Simulation summary

| Crystal | Space group | Theory | Difference between the lowest direct and fundamental band gaps (E$_{dir}$ − E$_g$) in DD-r2SCANH [eV] |
|---|---|---|---|
| NbMg$_2$N$_3$ | Imm2, no. 44 | DD-r2SCANH with spin-orbit coupling | 0.53 |